Relaxed structures from a DFT study of an O vacancy near the interface of Al2O3 on Ga-terminated GaAs(001)

They can include metastable forms and reference structures, such as a clean host or a free molecule. Learned potentials proposed many of the starting structures, and made any amorphous part.

A periodic cell (Al56As48Ga56H2O94, charge -2), relaxed in r2SCAN:
256
Lattice="11.3358 0 0 0 11.3358 0 -0.0466 0.1965 31.2178" pbc="T T T"
Ga 10.774 6.005 0.068
O 1.868 4.228 0.226
Ga 8.617 8.719 0.286
Ga 0.032 0.176 0.427
Ga 2.395 8.901 0.373
Ga 5.29 0.566 0.571
Ga 2.975 3.087 1.063
As 9.608 4.297 1.414
As 6.963 7.263 1.417
As 1.202 7.151 1.547
As 4.076 10.11 1.697
As 7.026 1.697 1.76
As 9.852 10.183 1.784
As 4.533 4.645 1.887
As 1.351 1.55 1.954
Ga 8.394 5.846 2.885
Ga 11.154 3.133 2.995
Ga 2.76 5.847 3.036
Ga 5.641 8.657 2.96
Ga 11.245 8.615 3.064
Ga 8.376 0.196 3.152
Ga 2.748 0.11 3.272
Ga 5.678 3.05 3.275
As 9.824 1.654 4.506
As 1.312 4.449 4.479
As 9.8 7.205 4.462
As 4.164 7.314 4.464
As 6.968 10.068 4.514
As 4.195 1.585 4.6
As 7.107 4.505 4.57
As 1.304 10.008 4.577
Ga 11.233 0.183 5.888
Ga 2.72 3.017 5.913
Ga 5.578 5.875 5.876
Ga 11.253 5.853 5.897
Ga 8.416 8.636 5.884
Ga 5.601 0.155 5.968
Ga 8.458 3.046 5.96
Ga 2.781 8.66 5.952
As 1.329 1.566 7.348
As 4.18 4.431 7.317
As 9.841 10.071 7.314
As 7.034 1.596 7.358
As 9.879 4.429 7.379
As 1.348 7.242 7.356
As 6.997 7.246 7.353
As 4.182 10.077 7.386
Ga 8.45 0.152 8.73
Ga 5.588 3.005 8.74
Ga 2.778 5.829 8.741
Ga 11.269 8.675 8.746
Ga 2.754 0.152 8.767
Ga 11.261 2.979 8.763
Ga 8.421 5.819 8.754
Ga 5.602 8.658 8.774
As 1.369 4.392 10.14
As 9.854 1.538 10.194
As 4.193 1.564 10.17
As 7.017 4.391 10.2
As 4.177 7.247 10.197
As 9.841 7.246 10.163
As 1.356 10.062 10.219
As 7.048 10.08 10.161
Ga 2.751 2.968 11.548
Ga 11.292 5.818 11.517
Ga 5.636 0.143 11.564
Ga 11.282 0.149 11.627
Ga 8.405 2.915 11.603
Ga 5.607 5.838 11.589
Ga 8.437 8.659 11.584
Ga 2.778 8.644 11.653
As 9.91 4.35 12.904
As 4.157 4.385 12.936
As 1.385 1.573 13.034
As 1.334 7.167 13.024
As 6.991 7.296 13.02
As 9.878 10.026 13.034
As 4.267 10.085 13.023
As 6.995 1.5 13.088
Ga 8.485 5.788 14.2
Ga 2.889 0.199 14.413
Ga 5.49 2.981 14.386
Ga 11.29 3.013 14.42
Ga 2.786 5.74 14.411
Ga -0.012 8.636 14.455
Ga 8.434 11.354 14.48
Ga 5.566 8.656 14.564
As 7.001 4.472 15.553
As 9.883 1.522 15.788
As 9.849 7.078 15.757
As 1.605 9.989 15.759
As 1.405 4.32 15.936
As 4.023 7.226 15.853
As 4.132 1.663 15.986
As 7.104 9.977 16.075
Ga 0.229 0.198 16.943
Ga 8.205 2.9 16.863
Ga 5.617 5.84 17.01
Ga 5.806 0.391 17.227
Ga 0.16 5.978 17.224
Ga 8.237 8.019 17.304
Ga 2.4 2.706 17.61
Ga 2.687 8.557 17.654
O 6.988 1.782 17.854
O 6.685 7.175 17.897
O 0.949 7.636 17.884
H 4.986 4.794 17.994
O 1.299 1.225 18.179
O 8.661 3.693 18.437
O 11.187 10.375 18.366
O 4.323 8.373 18.649
Al 11.119 8.671 18.732
O 4.775 11.207 18.678
O 11.237 5.037 18.807
O 9.478 7.93 18.789
O 2.811 3.825 19.093
O 2.312 9.929 19.245
Al 7.531 2.422 19.484
Al 5.877 7.665 19.494
Al 1.14 11.275 19.536
Al 9.964 3.914 19.661
Al 4.006 9.68 19.842
Al 1.317 4.739 19.985
Al 5.223 0.695 20.127
O 6.346 3.74 20.062
Al 4.419 3.88 20.134
O 5.141 6.073 20.21
O 2.116 6.459 20.218
O 6.945 0.74 20.263
O 9.126 2.325 20.308
O 0.324 3.197 20.358
O 7.38 6.991 20.357
O 6.081 9.318 20.393
Al 8.948 7.652 20.547
O -0.003 8.521 20.516
O 4.375 2.139 20.706
Al 7.034 5.306 20.744
O 10.933 11.269 20.68
O 8.975 4.996 20.785
O 8.784 9.373 20.919
O 1.877 0.885 20.979
Al 3.675 6.559 21.113
Al 7.38 10.481 21.131
Al 0.825 7.095 21.232
O 3.912 8.363 21.214
O 4.246 10.961 21.188
Al 9.785 1.116 21.3
O 3.421 4.641 21.418
O 0.243 5.426 21.44
Al 10.404 9.796 21.496
Al 0.945 2.222 21.649
Al 3.399 1.138 21.856
O 9.772 7.193 22.138
O 8.663 0.154 22.157
Al 9.953 5.309 22.306
Al 5.135 9.241 22.287
O 6.714 5.191 22.496
O 10.826 1.794 22.576
O 6.482 10.419 22.711
O 2.222 2.715 22.805
O 1.217 7.632 22.863
O 3.691 6.538 23.012
O 6.687 2.052 23.204
O 9.06 3.79 23.18
Al 3.153 4.418 23.153
O 6.105 7.848 23.153
O 10.841 9.635 23.184
Al 7.257 3.728 23.371
O 4.023 0.845 23.494
Al 5.475 6.135 23.542
Al 10.883 7.567 23.621
O 3.873 9.396 23.634
Al 7.702 11.468 23.684
Al 2.754 7.94 23.773
Al 9.846 2.389 23.937
O 4.727 4.405 23.894
O 10.698 5.785 23.919
O 1.495 0.655 24.296
Al 5.433 1.557 24.319
Al 7.139 8.571 24.404
Al 0.379 10.618 24.39
O 8.302 9.933 24.495
Al 3.125 10.862 24.45
Al 1.522 2.548 24.631
O 2.055 4.375 24.567
O 8.869 1.167 24.714
O 1.785 9.57 24.753
O 11.122 3.081 24.92
O 7.014 4.102 25.03
O 8.44 7.572 25.13
O 6.499 0.349 25.178
O 5.594 6.273 25.316
Al 10.798 4.822 25.355
O 2.315 7.115 25.397
O 10.999 8.069 25.354
O 4.816 2.559 25.62
Al 9.5 9.166 25.572
Al 5.254 4.388 25.699
O 6.069 8.914 25.837
O 10.711 10.551 25.832
Al 2.203 5.407 26.025
Al 1.29 8.426 26.046
O 3.994 11.347 25.956
O 9.306 5.157 26.287
Al 7.96 0.849 26.362
O 2.039 2.266 26.382
Al 5.622 10.517 26.483
Al 3.719 1.684 26.631
Al 7.807 4.154 26.581
O 3.729 4.831 26.696
O 0.556 5.206 26.686
Al 5.84 7.343 26.666
Al 8.763 7.032 26.824
O 8.085 2.491 26.887
O 9.002 8.898 27.233
O 6.188 4.415 27.336
O 2.002 9.153 27.431
Al 10.675 10.908 27.582
O 6.811 11.335 27.588
O 9.243 0.543 27.716
O 7.202 6.731 27.664
O 4.401 7.279 27.672
Al 0.871 2.216 27.804
O 10.679 3.091 27.972
O 4.719 9.868 27.967
O 0.75 0.488 28.084
Al 10.338 5.072 28.146
O 9.948 6.837 28.114
O 4.301 1.621 28.272
Al 4.086 5.61 28.285
Al 3.467 8.632 28.265
Al 9.06 2.404 28.373
O 8.552 4.387 28.514
O 11.084 9.607 28.692
Al 6.889 5.16 28.798
O 2.507 5.676 28.885
Al 9.697 8.51 28.93
Al 4.653 11.281 28.964
O 1.855 2.901 29.113
Al 1.454 10.229 29.184
Al 7.615 11.356 29.271
O 2.947 11.379 29.513
Al 3.109 1.801 29.632
O 5.341 5.547 29.552
O 8.174 1.709 29.736
O 11.204 5.182 29.713
Al 1.537 4.608 29.796
O 2.644 8.84 29.773
O 8.403 9.791 29.782
O 5.947 11.392 30.134
H 10.702 1.207 30.488
O 9.757 7.717 30.6
Ga 7.523 3.349 30.955
O 1.035 10.347 30.958
O 3.981 2.086 31.101
Ga 4.709 6.673 31.182

A periodic cell (Al56As48Ga56H2O94, charge -1, net moment 1 μB), relaxed in r2SCAN:
256
Lattice="11.3358 0 0 0 11.3358 0 -0.0466 0.1965 31.2178" pbc="T T T"
Ga 4.865 6.537 0.008
O 1.713 4.095 0.244
Ga 8.639 8.713 0.178
Ga 2.599 8.776 0.287
Ga 0.185 11.246 0.307
Ga 5.266 0.493 0.518
Ga 2.919 3.001 1.014
As 9.648 4.3 1.307
As 6.939 7.349 1.386
As 1.244 7.129 1.484
As 4.075 10.095 1.722
As 9.905 10.102 1.707
As 6.961 1.583 1.809
As 4.476 4.594 1.795
As 1.335 1.41 1.876
Ga 8.355 5.795 2.808
Ga 11.152 3.042 2.903
Ga 2.747 5.798 2.995
Ga 11.269 8.551 3.03
Ga 5.633 8.671 2.996
Ga 8.443 0.136 3.12
Ga 2.73 0.066 3.286
Ga 5.618 3.03 3.255
As 1.293 4.382 4.409
As 9.781 7.152 4.395
As 4.152 7.27 4.431
As 9.834 1.621 4.471
As 7.083 4.473 4.516
As 7 10.052 4.502
As 4.173 1.548 4.594
As 1.289 9.952 4.567
Ga 11.232 5.79 5.847
Ga 11.23 0.142 5.88
Ga 2.697 2.984 5.901
Ga 8.441 3.01 5.92
Ga 5.569 5.845 5.857
Ga 2.772 8.607 5.943
Ga 8.423 8.589 5.866
Ga 5.604 0.129 5.959
As 1.315 1.533 7.335
As 7.025 1.574 7.34
As 4.164 4.403 7.293
As 9.859 4.39 7.347
As 1.322 7.188 7.322
As 6.989 7.213 7.331
As 9.829 10.036 7.297
As 4.175 10.039 7.361
Ga 8.437 0.123 8.722
Ga 5.571 2.98 8.73
Ga 2.76 5.797 8.73
Ga 8.41 5.786 8.741
Ga 11.259 8.636 8.732
Ga 2.748 0.119 8.755
Ga 11.242 2.947 8.753
Ga 5.591 8.626 8.765
As 1.35 4.365 10.13
As 4.179 1.537 10.16
As 9.837 1.512 10.187
As 6.997 4.369 10.188
As 4.158 7.219 10.186
As 9.826 7.218 10.152
As 1.342 10.032 10.203
As 7.03 10.053 10.151
Ga 2.735 2.945 11.545
Ga 11.278 5.795 11.519
Ga 5.619 0.117 11.566
Ga 11.269 0.122 11.626
Ga 8.387 2.897 11.6
Ga 5.59 5.817 11.592
Ga 8.421 8.635 11.583
Ga 2.759 8.618 11.652
As 9.883 4.339 12.904
As 4.135 4.368 12.938
As 1.365 1.558 13.033
As 1.313 7.149 13.032
As 6.975 7.277 13.025
As 9.863 10 13.036
As 4.244 10.06 13.024
As 6.979 1.482 13.083
Ga 8.476 5.784 14.225
Ga 2.869 0.183 14.416
Ga 5.477 2.966 14.385
Ga 11.263 3.003 14.421
Ga 2.761 5.721 14.428
Ga 11.295 8.609 14.48
Ga 8.419 11.337 14.48
Ga 5.539 8.631 14.575
As 6.987 4.456 15.564
As 9.863 1.506 15.793
As 9.83 7.057 15.814
As 1.576 9.982 15.766
As 1.352 4.324 15.948
As 4.002 7.2 15.881
As 4.114 1.657 15.979
As 7.08 9.968 16.078
Ga 8.212 2.907 16.883
Ga 0.216 0.199 16.966
Ga 5.62 5.828 17.033
Ga 5.803 0.405 17.217
Ga 0.158 5.982 17.315
Ga 8.21 8.03 17.34
Ga 2.38 2.726 17.593
Ga 2.655 8.575 17.664
O 6.983 1.79 17.883
O 0.909 7.679 17.899
H 5.033 4.767 18.036
O 6.672 7.159 17.951
O 1.286 1.241 18.184
O 11.167 10.409 18.422
O 8.701 3.702 18.453
O 4.316 8.387 18.646
O 4.786 11.227 18.689
Al 11.113 8.702 18.81
O 11.254 5.087 18.923
O 9.434 8.005 18.861
O 2.83 3.883 18.999
O 2.317 9.979 19.214
Al 7.545 2.43 19.497
Al 5.828 7.613 19.541
Al 1.122 11.292 19.548
Al 10.032 3.871 19.672
Al 4.015 9.742 19.787
Al 5.211 0.78 20.11
O 6.392 3.776 20.088
Al 4.393 4.039 20.083
Al 1.389 4.749 20.12
O 4.93 6.057 20.225
O 6.924 0.748 20.314
O 9.14 2.295 20.296
O 0.347 3.164 20.339
O 1.89 6.593 20.285
O 7.355 6.898 20.405
O 6.085 9.297 20.435
Al 8.894 7.679 20.583
O -0.008 8.591 20.589
O 4.358 2.224 20.698
Al 7.246 5.188 20.824
O 10.905 11.276 20.772
O 9.057 4.897 20.869
O 1.866 0.88 20.996
Al 3.474 6.69 21.043
O 8.748 9.357 21.121
O 3.837 8.442 21.167
Al 7.34 10.492 21.203
O 4.285 11.006 21.187
O 3.095 4.647 21.275
Al 9.746 1.123 21.352
Al 0.583 7.066 21.417
Al 10.419 9.795 21.594
Al 0.909 2.206 21.661
O 0.325 5.279 21.656
Al 3.392 1.179 21.835
O 9.907 7.121 22.05
O 8.574 0.238 22.222
Al 5.024 9.272 22.252
Al 10.008 5.246 22.402
O 6.78 5.203 22.544
O 10.778 1.848 22.613
O 2.184 2.723 22.813
O 6.475 10.323 22.84
O 3.557 6.54 22.916
Al 3 4.469 23.032
O 1.07 7.668 23.028
O 6.043 7.864 23.036
O 6.687 2.112 23.278
O 9.034 3.847 23.327
Al 5.401 6.176 23.332
O 10.78 9.676 23.321
O 4.002 0.833 23.47
Al 7.246 3.797 23.549
O 4.65 4.358 23.619
O 3.726 9.391 23.614
Al 7.674 0.331 23.757
Al 10.665 7.602 23.843
Al 2.663 7.896 23.813
Al 9.855 2.445 24.007
O 10.658 5.807 24.032
Al 7.148 8.842 24.094
O 1.506 0.667 24.274
Al 5.354 1.601 24.286
Al 0.401 10.642 24.484
Al 3.092 10.881 24.478
Al 1.554 2.558 24.614
O 2.056 4.424 24.558
O 8.262 10.167 24.556
O 8.789 7.789 24.682
O 8.776 1.374 24.83
O 11.175 3.074 24.959
O 5.283 6.278 25.084
O 1.782 9.682 25.074
O 6.436 0.471 25.212
O 6.829 4.22 25.198
Al 5.021 4.437 25.413
Al 10.873 4.792 25.418
O 4.692 2.63 25.524
O 2.343 7.167 25.491
Al 9.488 9.364 25.513
O 11.041 8.158 25.579
O 6.116 8.939 25.629
O 10.616 10.758 25.815
Al 2.259 5.438 26.026
O 4 11.379 25.957
O 9.399 5.128 26.338
Al 1.347 8.438 26.274
Al 7.808 1.124 26.421
O 2.038 2.292 26.371
Al 5.858 7.314 26.351
Al 5.655 10.504 26.391
Al 8.956 7.076 26.518
Al 3.712 1.721 26.618
O 3.768 4.833 26.658
O 0.646 5.212 26.74
Al 7.604 4.555 26.803
O 7.333 6.488 26.823
O 7.927 2.754 27.029
O 8.87 8.892 27.094
Al 10.553 11.075 27.541
O 4.639 7.195 27.614
O 6.668 11.475 27.621
O 9.087 0.651 27.743
Al 0.866 2.293 27.773
O 2.114 8.953 27.829
O 6.051 4.475 27.862
O 4.83 9.81 27.877
O 0.725 0.537 27.996
O 10.669 3.138 27.989
O 9.948 6.912 28.003
Al 10.37 5.162 28.123
O 4.339 1.664 28.236
Al 4.529 5.475 28.268
Al 9.009 2.61 28.426
Al 3.779 8.492 28.423
O 11.022 9.681 28.49
O 8.595 4.509 28.699
Al 9.647 8.543 28.784
Al 4.842 11.309 28.784
Al 1.417 10.344 28.924
O 1.872 2.841 29.108
O 3.031 5.416 29.128
Al 7.684 11.436 29.235
O 3.03 11.258 29.304
Al 6.904 4.714 29.448
Al 3.124 1.701 29.562
O 0.083 5.339 29.584
O 8.426 9.828 29.691
O 8.283 1.761 29.829
Al 1.7 4.583 29.793
O 5.655 5.917 29.781
O 5.999 11.419 30.105
O 3.695 8.297 30.16
H 10.881 0.877 30.31
O 9.771 7.735 30.48
O 1.221 10.069 30.695
O 3.936 1.978 31.064
Ga 7.691 3.154 31.2
Ga 10.806 6.239 31.167

A periodic cell (Al56As48Ga56H2O94), relaxed in r2SCAN:
256
Lattice="11.3358 0 0 0 11.3358 0 -0.0466 0.1965 31.2178" pbc="T T T"
Ga 8.647 8.744 0.14
O 1.649 4.103 0.228
Ga 2.601 8.768 0.334
Ga 0.19 11.235 0.285
Ga 5.264 0.526 0.508
Ga 2.873 3.02 0.977
As 9.625 4.326 1.287
As 6.9 7.453 1.385
As 1.2 7.144 1.485
As 4.371 4.71 1.73
As 4.06 10.141 1.719
As 9.881 10.131 1.693
As 6.947 1.625 1.798
As 1.3 1.432 1.859
Ga 8.325 5.81 2.794
Ga 11.123 3.073 2.89
Ga 2.676 5.863 3.03
Ga 11.25 8.599 3.027
Ga 5.582 8.739 3.032
Ga 8.423 0.173 3.119
Ga 5.637 3.147 3.182
Ga 2.701 0.112 3.278
As 1.255 4.407 4.404
As 9.744 7.198 4.36
As 4.118 7.31 4.439
As 4.157 1.646 4.515
As 9.815 1.655 4.461
As 7.059 4.537 4.514
As 6.982 10.1 4.501
As 1.269 9.994 4.561
Ga 11.19 5.826 5.834
Ga 5.575 0.21 5.922
Ga 11.208 0.179 5.882
Ga 2.679 3.023 5.892
Ga 8.416 3.038 5.913
Ga 5.536 5.893 5.873
Ga 8.398 8.626 5.867
Ga 2.741 8.651 5.952
As 1.3 1.568 7.321
As 6.999 1.614 7.33
As 4.141 4.435 7.287
As 9.829 4.425 7.333
As 1.289 7.221 7.306
As 6.97 7.253 7.327
As 4.156 10.101 7.33
As 9.81 10.068 7.289
Ga 8.414 0.153 8.717
Ga 5.55 3.015 8.734
Ga 11.223 2.982 8.744
Ga 2.731 5.83 8.724
Ga 8.388 5.818 8.744
Ga 11.236 8.666 8.734
Ga 2.728 0.154 8.754
Ga 5.569 8.679 8.751
As 1.331 4.393 10.122
As 9.809 7.244 10.148
As 7.013 10.084 10.145
As 9.821 1.541 10.172
As 4.162 1.566 10.155
As 6.98 4.397 10.184
As 4.14 7.255 10.162
As 1.327 10.059 10.193
Ga 2.717 2.971 11.545
Ga 11.261 5.819 11.52
Ga 5.603 0.144 11.566
Ga 11.252 0.147 11.621
Ga 8.373 2.921 11.599
Ga 5.569 5.848 11.585
Ga 2.743 8.643 11.648
Ga 8.403 8.659 11.582
As 4.123 4.391 12.933
As 9.872 4.357 12.902
As 1.352 1.577 13.027
As 1.303 7.169 13.025
As 6.961 7.296 13.02
As 9.85 10.02 13.029
As 4.231 10.08 13.017
As 6.969 1.503 13.079
Ga 8.463 5.799 14.225
Ga 2.853 0.194 14.414
Ga 5.466 2.984 14.384
Ga 11.252 3.018 14.424
Ga 2.748 5.739 14.429
Ga 11.285 8.627 14.478
Ga 8.409 11.354 14.481
Ga 5.529 8.651 14.573
As 6.981 4.466 15.564
As 9.857 1.516 15.794
As 9.829 7.065 15.81
As 1.569 9.989 15.764
As 1.351 4.329 15.947
As 3.999 7.216 15.878
As 4.11 1.66 15.974
As 7.076 9.975 16.076
Ga 8.201 2.911 16.886
Ga 0.21 0.202 16.968
Ga 5.616 5.843 17.032
Ga 5.794 0.403 17.223
Ga 0.157 5.982 17.318
Ga 8.213 8.033 17.342
Ga 2.383 2.719 17.591
Ga 2.656 8.569 17.67
O 6.977 1.787 17.884
O 0.909 7.677 17.9
H 5.024 4.789 18.035
O 6.676 7.165 17.952
O 1.288 1.236 18.183
O 11.169 10.408 18.424
O 8.696 3.695 18.459
O 4.317 8.369 18.661
O 4.785 11.218 18.699
Al 11.116 8.7 18.815
O 11.255 5.08 18.923
O 9.438 8.004 18.864
O 2.84 3.866 19.001
O 2.319 9.965 19.212
Al 7.546 2.416 19.499
Al 5.838 7.602 19.547
Al 1.127 11.283 19.546
Al 10.033 3.86 19.671
Al 4.013 9.726 19.797
Al 5.215 0.762 20.124
O 6.39 3.76 20.092
Al 4.398 4.013 20.092
Al 1.393 4.737 20.117
O 4.946 6.048 20.24
O 6.929 0.73 20.32
O 9.144 2.279 20.294
O 0.352 3.153 20.335
O 1.898 6.579 20.285
O 7.367 6.886 20.406
O 6.085 9.28 20.451
Al 8.906 7.666 20.586
O -0.001 8.58 20.595
O 4.364 2.204 20.718
Al 7.246 5.177 20.821
O 10.913 11.258 20.78
O 9.061 4.882 20.875
O 1.874 0.865 20.993
Al 3.483 6.675 21.042
O 8.755 9.339 21.137
O 3.83 8.429 21.184
Al 7.347 10.474 21.208
O 4.289 10.986 21.204
Al 9.752 1.106 21.349
O 3.101 4.629 21.274
Al 0.593 7.053 21.419
Al 10.427 9.78 21.607
Al 0.915 2.191 21.653
O 0.337 5.264 21.659
Al 3.393 1.159 21.853
O 9.923 7.107 22.055
O 8.584 0.22 22.227
Al 5.024 9.261 22.258
Al 10.019 5.234 22.401
O 6.785 5.184 22.546
O 10.787 1.834 22.61
O 2.196 2.695 22.812
O 3.569 6.511 22.92
O 6.481 10.306 22.851
Al 3.008 4.446 23.028
O 1.088 7.651 23.036
O 6.043 7.848 23.05
O 6.701 2.087 23.281
O 9.047 3.832 23.334
Al 5.41 6.155 23.333
O 10.795 9.65 23.34
O 4.009 0.808 23.493
Al 7.258 3.775 23.54
O 4.656 4.328 23.622
O 3.722 9.368 23.635
Al 7.683 0.311 23.759
Al 2.682 7.859 23.814
Al 10.69 7.587 23.85
Al 9.865 2.423 24.004
O 10.675 5.792 24.034
Al 7.149 8.829 24.096
O 1.518 0.639 24.276
Al 5.369 1.578 24.288
Al 0.418 10.615 24.506
Al 3.103 10.855 24.505
Al 1.564 2.526 24.606
O 2.061 4.401 24.554
O 8.267 10.146 24.562
O 8.809 7.769 24.69
O 8.784 1.355 24.833
O 11.188 3.044 24.961
O 5.284 6.25 25.091
O 6.445 0.445 25.225
O 6.837 4.195 25.189
O 1.797 9.687 25.153
Al 5.029 4.408 25.407
Al 10.891 4.764 25.405
O 4.713 2.602 25.534
O 2.361 7.147 25.504
Al 9.502 9.348 25.508
O 11.065 8.143 25.597
O 6.122 8.912 25.646
O 10.614 10.752 25.818
Al 2.267 5.414 26.014
O 4.015 11.341 25.994
O 9.416 5.101 26.33
Al 1.376 8.41 26.316
Al 7.811 1.106 26.412
O 2.056 2.265 26.366
Al 5.868 7.283 26.355
Al 5.659 10.468 26.412
Al 8.968 7.058 26.501
Al 3.728 1.696 26.62
O 3.771 4.802 26.662
O 0.657 5.187 26.74
Al 7.622 4.532 26.778
O 7.348 6.459 26.818
O 7.938 2.732 27.03
O 8.878 8.878 27.092
Al 10.564 11.056 27.541
O 4.663 7.153 27.64
O 6.653 11.464 27.639
O 9.086 0.624 27.751
Al 0.883 2.267 27.76
O 6.068 4.444 27.854
O 2.162 8.881 27.914
O 4.858 9.76 27.944
O 0.747 0.51 27.997
O 10.69 3.112 27.98
O 9.957 6.894 27.99
Al 10.39 5.147 28.092
O 4.345 1.651 28.244
Al 4.544 5.425 28.253
Al 9.033 2.594 28.415
Al 3.835 8.423 28.514
O 11.047 9.653 28.478
O 8.626 4.487 28.691
Al 9.66 8.523 28.757
Al 4.876 11.303 28.783
Al 1.439 10.319 28.922
O 1.877 2.823 29.105
O 3.082 5.372 29.173
Al 7.703 11.44 29.225
O 3.058 11.231 29.327
Al 6.946 4.684 29.416
Al 3.129 1.682 29.559
O 0.096 5.346 29.556
O 8.438 9.833 29.672
O 8.314 1.756 29.832
Al 1.7 4.569 29.773
O 5.72 5.902 29.763
O 6.017 11.434 30.121
H 10.903 0.835 30.264
O 3.816 8.115 30.306
O 9.758 7.733 30.466
O 1.244 10.037 30.697
O 3.922 2.003 31.066
Ga 10.799 6.232 31.132
Ga 7.704 3.141 31.172
Ga 4.986 6.719 31.204
